{"compound": "L12 Pt3Ag", "system": "biaxially strained by +2.4% in the (001) plane, cell otherwise fixed", "method": "DFT (LDA)", "lowest optical phonon at the zone centre (negative if imaginary) [cm⁻¹]": 104.7}